r2SCAN meta-GGA run on amorphous In-Ga-Zn oxide (In:Ga:Zn = 1:3:2), O atom (bonded to 2 Ga and 1 Zn; 3.10 Å from the defect) at an O vacancy with one H 3.9 Å away (charge -1; as H on metal; the missing O was bonded to 2 Ga and 1 Zn; the metals nearest to the vacant site are Zn at 1.2 Å, Ga at 1.8 Å, Ga at 2.2 Å, Zn at 3.1 Å and Zn at 3.6 Å) (remark: not checked against measurements; a learned potential made the glass; metals trap two of the electrons, and in HSE06 such forms are almost never as stable as charge +1; includes a lasting rearrangement of the glass; without the cell's charged background, about 0.2 eV higher per unit of positive charge; with the core hole its sign may differ) finished: initial-state oxygen 1s core-electron binding energy minus its mean value in the film without defects = 0.28 eV, O 1s binding energy shift in the initial-state approximation, relative to the same atom without the defect = 0.20 eV
r2SCAN meta-GGA run on amorphous oxide of In and Zn in the atomic ratio 2:1, O atom (bonded to 3 In and 1 Zn; 3.70 Å from the defect) at interstitial H (charge +1; as a hydroxyl; nearest metals Zn at 2.4 Å, In at 2.5 Å, In at 2.6 Å, In at 2.7 Å and Zn at 2.8 Å) (remark: not checked against measurements; a learned potential made the glass; without the cell's charged background, about 0.2 eV higher per unit of positive charge; with the core hole its sign may differ) finished: initial-state oxygen 1s core-electron binding energy minus its mean value in the film without defects = -0.21 eV, O 1s binding energy shift in the initial-state approximation, relative to the same atom without the defect = 0.32 eV
r2SCAN meta-GGA run on amorphous InGaZnO4 generated with a cooling rate of 270 K/ps, O atom (bonded to 1 In and 2 Zn; 3.03 Å from the defect) at interstitial H (charge -1; as a hydroxyl; nearest metals In at 2.4 Å, In at 2.6 Å, Zn at 2.6 Å, Zn at 2.8 Å and Ga at 2.9 Å) (remark: not checked against measurements; a learned potential made the glass; it may ionize in a larger cell; metals trap two of the electrons, and in HSE06 such forms are almost never as stable as charge +1; includes a lasting rearrangement of the glass; without the cell's charged background, about 0.2 eV higher per unit of positive charge; with the core hole its sign may differ) finished: initial-state oxygen 1s core-electron binding energy minus its mean value in the film without defects = -0.34 eV, O 1s binding energy shift in the initial-state approximation, relative to the same atom without the defect = -0.14 eV
r2SCAN meta-GGA run on amorphous oxide of In and Ga in the atomic ratio 1:5, O atom (bonded to 3 Ga; 3.12 Å from the defect) at an O vacancy (charge 0; the missing O was bonded to 3 Ga; nearest metals Ga at 1.5 Å, Ga at 1.6 Å, Ga at 2.1 Å, Ga at 3.3 Å and Ga at 3.4 Å) (remark: not checked against measurements; a learned potential made the glass; with the core hole its sign may differ) finished: initial-state oxygen 1s core-electron binding energy minus its mean value in the film without defects = -0.03 eV, O 1s binding energy shift in the initial-state approximation, relative to the same atom without the defect = 0.03 eV
r2SCAN meta-GGA run on amorphous oxide of In and Ga in the atomic ratio 2:1, O atom (bonded to 3 In; 3.00 Å from the defect) at interstitial H (charge +1; as a hydroxyl; nearest metals In at 2.6 Å, Ga at 2.6 Å, In at 2.7 Å, In at 2.8 Å and In at 3.5 Å) (remark: not checked against measurements; a learned potential made the glass; without the cell's charged background, about 0.2 eV higher per unit of positive charge; with the core hole its sign may differ) finished: initial-state oxygen 1s core-electron binding energy minus its mean value in the film without defects = -0.32 eV, O 1s binding energy shift in the initial-state approximation, relative to the same atom without the defect = -0.05 eV
r2SCAN meta-GGA run on In-Ga-Zn oxide (amorphous, 1:4:1 metal atomic ratio), O atom (bonded to 2 In and 1 Ga; 2.82 Å from the defect) at an O vacancy holding one H (charge -1; as H on metal; the missing O was bonded to 3 Ga; nearest metals Ga at 1.7 Å, Ga at 1.7 Å, Ga at 1.7 Å, Ga at 3.5 Å and Ga at 3.7 Å) (remark: not checked against measurements; a learned potential made the glass; metals trap two of the electrons, and in HSE06 such forms are almost never as stable as charge +1; without the cell's charged background, about 0.2 eV higher per unit of positive charge; with the core hole its sign may differ) finished: initial-state oxygen 1s core-electron binding energy minus its mean value in the film without defects = -0.51 eV, O 1s binding energy shift in the initial-state approximation, relative to the same atom without the defect = -0.34 eV
r2SCAN meta-GGA run on amorphous In-Ga-Zn oxide (In:Ga:Zn = 1:1:4), O atom (bonded to 4 Zn; 3.91 Å from the defect) at interstitial H (charge -1; as a hydroxyl; nearest metals Ga at 2.5 Å, Zn at 2.6 Å, Zn at 2.6 Å, Zn at 2.9 Å and Ga at 2.9 Å) (remark: not checked against measurements; a learned potential made the glass; it may ionize in a larger cell; metals trap two of the electrons, and in HSE06 such forms are almost never as stable as charge +1; without the cell's charged background, about 0.2 eV higher per unit of positive charge; with the core hole its sign may differ) finished: initial-state oxygen 1s core-electron binding energy minus its mean value in the film without defects = -0.38 eV, O 1s binding energy shift in the initial-state approximation, relative to the same atom without the defect = -0.16 eV
r2SCAN meta-GGA run on amorphous oxide of Ga and Zn in the atomic ratio 5:1, O atom (bonded to 2 Ga and 1 Zn; 3.30 Å from the defect) at an O vacancy (charge +2; the missing O was bonded to 3 Ga; nearest metals Ga at 2.0 Å, Ga at 2.2 Å, Ga at 2.2 Å, Ga at 3.1 Å and Ga at 3.6 Å) (remark: not checked against measurements; a learned potential made the glass; without the cell's charged background, about 0.2 eV higher per unit of positive charge; with the core hole its sign may differ) finished: initial-state oxygen 1s core-electron binding energy minus its mean value in the film without defects = -0.28 eV, O 1s binding energy shift in the initial-state approximation, relative to the same atom without the defect = 0.25 eV
r2SCAN meta-GGA run on amorphous In-Zn oxide (In:Zn = 1:5), O atom (bonded to 1 In and 3 Zn; 2.75 Å from the defect) (the higher in shift of 2 such) at an O vacancy holding two H (charge 0; as two H on metals; the missing O was bonded to 4 Zn; nearest metals Zn at 1.9 Å, Zn at 1.9 Å, Zn at 2.3 Å, Zn at 2.4 Å and Zn at 3.1 Å) (remark: not checked against measurements; a learned potential made the glass; with the core hole its sign may differ) finished: initial-state oxygen 1s core-electron binding energy minus its mean value in the film without defects = -0.02 eV, O 1s binding energy shift in the initial-state approximation, relative to the same atom without the defect = -0.07 eV
r2SCAN meta-GGA run on amorphous Ga-Zn oxide (Ga:Zn = 1:1), O atom (bonded to 1 Ga and 3 Zn; 3.17 Å from the defect) at an O vacancy (charge +2; the missing O was bonded to 2 Ga and 1 Zn; nearest metals Ga at 2.0 Å, Ga at 2.1 Å, Zn at 2.5 Å, Ga at 3.3 Å and Ga at 3.4 Å) (remark: not checked against measurements; a learned potential made the glass; without the cell's charged background, about 0.2 eV higher per unit of positive charge; with the core hole its sign may differ) finished: initial-state oxygen 1s core-electron binding energy minus its mean value in the film without defects = 0.32 eV, O 1s binding energy shift in the initial-state approximation, relative to the same atom without the defect = 0.30 eV
r2SCAN meta-GGA run on amorphous oxide of In and Zn in the atomic ratio 1:1, O atom (bonded to 4 In; 3.29 Å from the defect) at interstitial H (charge -1; as a hydroxyl; nearest metals Zn at 2.5 Å, Zn at 2.7 Å, In at 2.8 Å, In at 2.8 Å and In at 3.0 Å) (remark: not checked against measurements; a learned potential made the glass; it may ionize in a larger cell; metals trap two of the electrons, and in HSE06 such forms are almost never as stable as charge +1; without the cell's charged background, about 0.2 eV higher per unit of positive charge; with the core hole its sign may differ) finished: initial-state oxygen 1s core-electron binding energy minus its mean value in the film without defects = -0.05 eV, O 1s binding energy shift in the initial-state approximation, relative to the same atom without the defect = 0.13 eV
r2SCAN meta-GGA run on Ga2O3 with an amorphous structure, O atom (bonded to 3 Ga; 3.54 Å from the defect) at interstitial H (charge +1; as a hydroxyl; nearest metals Ga at 2.3 Å, Ga at 2.4 Å, Ga at 2.4 Å, Ga at 2.5 Å and Ga at 2.9 Å) (remark: not checked against measurements; a learned potential made the glass; without the cell's charged background, about 0.2 eV higher per unit of positive charge; with the core hole its sign may differ) finished: initial-state oxygen 1s core-electron binding energy minus its mean value in the film without defects = 0.72 eV, O 1s binding energy shift in the initial-state approximation, relative to the same atom without the defect = 0.07 eV
r2SCAN meta-GGA run on amorphous oxide of Ga and Zn in the atomic ratio 1:2, O atom (bonded to 1 Ga and 3 Zn; 3.44 Å from the defect) at an O vacancy (charge +2; the missing O was bonded to 1 Ga and 2 Zn; nearest metals Zn at 1.8 Å, Ga at 1.9 Å, Zn at 2.2 Å, Ga at 3.1 Å and Zn at 3.4 Å) (remark: not checked against measurements; a learned potential made the glass; includes a lasting rearrangement of the glass; without the cell's charged background, about 0.2 eV higher per unit of positive charge; with the core hole its sign may differ) finished: initial-state oxygen 1s core-electron binding energy minus its mean value in the film without defects = -0.15 eV, O 1s binding energy shift in the initial-state approximation, relative to the same atom without the defect = -0.08 eV
r2SCAN meta-GGA run on In-Ga-Zn oxide (amorphous, 2:3:1 metal atomic ratio), O atom (bonded to 2 Ga and 1 Zn; 3.29 Å from the defect) at an O vacancy holding one H (charge +1; as H on metal; the missing O was bonded to 3 In and 1 Ga; nearest metals In at 2.3 Å, In at 2.4 Å, Ga at 2.4 Å, In at 2.5 Å and Ga at 2.8 Å) (remark: not checked against measurements; a learned potential made the glass; without the cell's charged background, about 0.2 eV higher per unit of positive charge; with the core hole its sign may differ) finished: initial-state oxygen 1s core-electron binding energy minus its mean value in the film without defects = 0.03 eV, O 1s binding energy shift in the initial-state approximation, relative to the same atom without the defect = 0.21 eV
r2SCAN meta-GGA run on In-Ga-Zn oxide (amorphous, 3:1:2 metal atomic ratio), O atom (bonded to 3 In and 1 Zn; 3.37 Å from the defect) at an O vacancy (charge +2; the missing O was bonded to 2 In, 1 Ga and 1 Zn; nearest metals In at 1.9 Å, Ga at 2.0 Å, In at 2.6 Å, In at 2.9 Å and Zn at 3.2 Å) (remark: not checked against measurements; a learned potential made the glass; includes a lasting rearrangement of the glass; without the cell's charged background, about 0.2 eV higher per unit of positive charge; with the core hole its sign may differ) finished: initial-state oxygen 1s core-electron binding energy minus its mean value in the film without defects = 0.33 eV, O 1s binding energy shift in the initial-state approximation, relative to the same atom without the defect = 0.05 eV
r2SCAN meta-GGA run on amorphous In-Ga-Zn oxide (In:Ga:Zn = 1:3:6), O atom (bonded to 3 Ga; 3.90 Å from the defect) at interstitial H (charge +1; as a hydroxyl; nearest metals Zn at 2.3 Å, Zn at 2.4 Å, Zn at 2.5 Å, Ga at 2.8 Å and Zn at 2.8 Å) (remark: not checked against measurements; a learned potential made the glass; without the cell's charged background, about 0.2 eV higher per unit of positive charge; with the core hole its sign may differ) finished: initial-state oxygen 1s core-electron binding energy minus its mean value in the film without defects = 0.58 eV, O 1s binding energy shift in the initial-state approximation, relative to the same atom without the defect = 0.06 eV
r2SCAN meta-GGA run on amorphous In-Ga oxide (In:Ga = 3:1), O atom (bonded to 4 In; 3.51 Å from the defect) at an O vacancy (charge 0; the missing O was bonded to 2 In and 2 Ga; nearest metals Ga at 1.5 Å, Ga at 1.7 Å, In at 2.5 Å, In at 2.7 Å and In at 3.6 Å) (remark: not checked against measurements; a learned potential made the glass; with the core hole its sign may differ) finished: initial-state oxygen 1s core-electron binding energy minus its mean value in the film without defects = -0.18 eV, O 1s binding energy shift in the initial-state approximation, relative to the same atom without the defect = -0.01 eV
r2SCAN meta-GGA run on In-Ga-Zn oxide (amorphous, 1:2:1 metal atomic ratio), O atom (bonded to 3 In and 1 Ga; 3.65 Å from the defect) at interstitial H (charge -1; as a hydroxyl; nearest metals In at 2.7 Å, In at 2.9 Å, Ga at 3.1 Å, Ga at 3.2 Å and In at 3.2 Å) (remark: not checked against measurements; a learned potential made the glass; metals trap two of the electrons, and in HSE06 such forms are almost never as stable as charge +1; includes a lasting rearrangement of the glass; without the cell's charged background, about 0.2 eV higher per unit of positive charge; with the core hole its sign may differ) finished: initial-state oxygen 1s core-electron binding energy minus its mean value in the film without defects = -0.15 eV, O 1s binding energy shift in the initial-state approximation, relative to the same atom without the defect = -0.29 eV
r2SCAN meta-GGA run on In-Ga-Zn oxide (amorphous, 2:1:2 metal atomic ratio), O atom (bonded to 2 In and 2 Zn; 2.81 Å from the defect) at interstitial H (charge +1; as a hydroxyl; nearest metals Zn at 2.4 Å, Zn at 2.5 Å, Zn at 2.5 Å, In at 2.6 Å and In at 3.0 Å) (remark: not checked against measurements; a learned potential made the glass; includes a lasting rearrangement of the glass; without the cell's charged background, about 0.2 eV higher per unit of positive charge; with the core hole its sign may differ) finished: initial-state oxygen 1s core-electron binding energy minus its mean value in the film without defects = -0.19 eV, O 1s binding energy shift in the initial-state approximation, relative to the same atom without the defect = 0.10 eV
r2SCAN meta-GGA run on amorphous oxide of In and Zn in the atomic ratio 5:1, O atom (bonded to 4 In; 3.70 Å from the defect) at an O vacancy holding two H (charge 0; as two H on metals; the missing O was bonded to 3 In; nearest metals In at 2.0 Å, In at 2.1 Å, In at 2.2 Å, In at 3.3 Å and Zn at 3.3 Å) (remark: not checked against measurements; a learned potential made the glass; with the core hole its sign may differ) finished: initial-state oxygen 1s core-electron binding energy minus its mean value in the film without defects = 0.03 eV, O 1s binding energy shift in the initial-state approximation, relative to the same atom without the defect = -0.30 eV
r2SCAN meta-GGA run on In-Ga-Zn oxide (amorphous, 4:1:1 metal atomic ratio), O atom (bonded to 3 In and 1 Zn; 2.67 Å from the defect) at an O vacancy (charge +2; the missing O was bonded to 4 In; nearest metals In at 2.2 Å, In at 2.5 Å, In at 2.5 Å, In at 2.6 Å and In at 3.1 Å) (remark: not checked against measurements; a learned potential made the glass; without the cell's charged background, about 0.2 eV higher per unit of positive charge; with the core hole its sign may differ) finished: initial-state oxygen 1s core-electron binding energy minus its mean value in the film without defects = 0.28 eV, O 1s binding energy shift in the initial-state approximation, relative to the same atom without the defect = 0.38 eV
r2SCAN meta-GGA run on amorphous oxide of In and Zn in the atomic ratio 1:2, O atom (bonded to 1 In and 2 Zn; to 1 In and 3 Zn without the defect; 2.16 Å from the defect) at an O vacancy holding one H (charge +1; as H on metal; the missing O was bonded to 1 In and 3 Zn; nearest metals Zn at 1.9 Å, Zn at 1.9 Å, In at 2.4 Å, Zn at 2.8 Å and In at 3.0 Å) (remark: not checked against measurements; a learned potential made the glass; includes a lasting rearrangement of the glass; without the cell's charged background, about 0.2 eV higher per unit of positive charge; with the core hole its sign may differ) finished: initial-state oxygen 1s core-electron binding energy minus its mean value in the film without defects = -0.32 eV, O 1s binding energy shift in the initial-state approximation, relative to the same atom without the defect = -0.19 eV
r2SCAN meta-GGA run on In-Ga-Zn oxide (amorphous, 3:2:1 metal atomic ratio), O atom (bonded to 2 In, 1 Ga and 1 Zn; 3.34 Å from the defect) at an O vacancy (charge +2; the missing O was bonded to 2 In and 1 Ga; nearest metals Ga at 2.1 Å, In at 2.4 Å, In at 2.4 Å, In at 3.5 Å and Ga at 3.7 Å) (remark: not checked against measurements; a learned potential made the glass; without the cell's charged background, about 0.2 eV higher per unit of positive charge; with the core hole its sign may differ) finished: initial-state oxygen 1s core-electron binding energy minus its mean value in the film without defects = 0.36 eV, O 1s binding energy shift in the initial-state approximation, relative to the same atom without the defect = 0.24 eV
r2SCAN meta-GGA run on amorphous oxide of In and Zn in the atomic ratio 1:3, O atom (bonded to 4 Zn; 3.41 Å from the defect) at an O vacancy (charge 0; the missing O was bonded to 1 In and 3 Zn; nearest metals Zn at 1.6 Å, Zn at 1.8 Å, Zn at 1.8 Å, In at 2.6 Å and Zn at 3.1 Å) (remark: not checked against measurements; a learned potential made the glass; with the core hole its sign may differ) finished: initial-state oxygen 1s core-electron binding energy minus its mean value in the film without defects = -0.53 eV, O 1s binding energy shift in the initial-state approximation, relative to the same atom without the defect = -0.02 eV
r2SCAN meta-GGA run on amorphous oxide of In and Ga in the atomic ratio 1:1, O atom (bonded to 1 In and 2 Ga; 2.78 Å from the defect) at interstitial H (charge -1; as a hydroxyl; nearest metals Ga at 2.3 Å, Ga at 2.6 Å, In at 2.6 Å, Ga at 2.6 Å and In at 2.7 Å) (remark: not checked against measurements; a learned potential made the glass; metals trap two of the electrons, and in HSE06 such forms are almost never as stable as charge +1; includes a lasting rearrangement of the glass; without the cell's charged background, about 0.2 eV higher per unit of positive charge; with the core hole its sign may differ) finished: initial-state oxygen 1s core-electron binding energy minus its mean value in the film without defects = 0.45 eV, O 1s binding energy shift in the initial-state approximation, relative to the same atom without the defect = 0.34 eV
r2SCAN meta-GGA run on amorphous In-Ga oxide (In:Ga = 1:2), O atom (bonded to 1 In and 2 Ga; 2.84 Å from the defect) at an O vacancy (charge +2; the missing O was bonded to 2 In and 1 Ga; nearest metals Ga at 2.1 Å, In at 2.2 Å, In at 2.4 Å, Ga at 2.9 Å and Ga at 3.4 Å) (remark: not checked against measurements; a learned potential made the glass; without the cell's charged background, about 0.2 eV higher per unit of positive charge; with the core hole its sign may differ) finished: initial-state oxygen 1s core-electron binding energy minus its mean value in the film without defects = 0.01 eV, O 1s binding energy shift in the initial-state approximation, relative to the same atom without the defect = 0.35 eV
r2SCAN meta-GGA run on In2O3 with an amorphous structure, O atom (bonded to 3 In; 3.86 Å from the defect) at interstitial H (charge -1; as a hydroxyl; nearest metals In at 2.5 Å, In at 2.7 Å, In at 2.8 Å, In at 2.9 Å and In at 2.9 Å) (remark: not checked against measurements; a learned potential made the glass; it may ionize in a larger cell; metals trap two of the electrons, and in HSE06 such forms are almost never as stable as charge +1; includes a lasting rearrangement of the glass; without the cell's charged background, about 0.2 eV higher per unit of positive charge; with the core hole its sign may differ) finished: initial-state oxygen 1s core-electron binding energy minus its mean value in the film without defects = -0.40 eV, O 1s binding energy shift in the initial-state approximation, relative to the same atom without the defect = 0.04 eV
r2SCAN meta-GGA run on In-Ga-Zn oxide (amorphous, 1:1:2 metal atomic ratio), O atom (bonded to 1 In, 1 Ga and 2 Zn; 2.75 Å from the defect) at an O vacancy holding one H (charge -1; as H on metal; the missing O was bonded to 2 In and 2 Zn; nearest metals Zn at 1.9 Å, In at 2.1 Å, Zn at 2.7 Å, In at 3.0 Å and Ga at 3.2 Å) (remark: not checked against measurements; a learned potential made the glass; metals trap two of the electrons, and in HSE06 such forms are almost never as stable as charge +1; without the cell's charged background, about 0.2 eV higher per unit of positive charge; with the core hole its sign may differ) finished: initial-state oxygen 1s core-electron binding energy minus its mean value in the film without defects = 0.49 eV, O 1s binding energy shift in the initial-state approximation, relative to the same atom without the defect = 0.26 eV